Calculated properties

When the band of the C-C stretch of CH bonded to two C and Hf (mixed with the bend of CH bonded to two C and Hf; the 2nd highest in wavenumber of 3 such; 6 modes per cell) at the reacting site after the step O-H* + Hf(MeCp)2Me(OMe) → O-Hf(MeCp)2Me* + MeOH on α-cristobalite SiO2(101) with 4.9 single silanols per nm² (1.6 nm² cell) is calculated with r2SCAN+rVV10 (remark: not checked against measurements; the product may have lower forms), the IR intensity per cell with the field normal to the surface is 2.2 km/mol.